DFT results

vdW-DF2 gives a sheet of trigonal HfSeTe (P3m1) (1-layer slab) a N(E) within ~0.2 eV of EF of 0.183 states/eV per atom.
PBEsol predicts that PdNiSi2 (Pmn21) has a N(E) within ~0.2 eV of EF of 0.293 states/eV per atom.
LDA predicts that the (110) surface of Cr3Te (Fm-3m) (6.3 Å film) (remark: doubtful) has a N(E) within ~0.2 eV of EF of 1.018 states/eV per atom, a near-EF spin polarization of -29.48 % and a max. atomic spin moment ms of 1.910 μ_B.
PBE gives hexagonal FeNi (P-6m2) a N(E) within ~0.2 eV of EF of 0.931 states/eV per atom, an average electron speed at the Fermi level of 3.202 10⁵ m/s, a near-EF spin polarization of -39.21 % and a max. atomic spin moment ms of 2.317 μ_B. In experiments on Fe0.5Ni0.5 (alloy, Fm-3m), the ordered moment is 2.54 μB (single crystal, for Fe, 300 K, disordered, neutron scattering).
PBEsol gives the (001) surface plane of δ′-NTi2 (6.6 Å thin film) a N(E) within ~0.2 eV of EF of 0.698 states/eV per atom.
PBE gives the (11-20) surface plane of hexagonal PbSe2Ta (P-6m2) (7.0 Å thin film) (remark: doubtful) a N(E) within ~0.2 eV of EF of 0.395 states/eV per atom.
PBE+D3(BJ) predicts that a sheet of rhombohedral ClY (R-3m) (1-layer slab) has a N(E) within ~0.2 eV of EF of 1.584 states/eV per atom.
PW91 predicts that the (100) surface plane of tetragonal PSn (I4mm) (9.7 Å thin film) (remark: doubtful) has a N(E) within ~0.2 eV of EF of 0.615 states/eV per atom.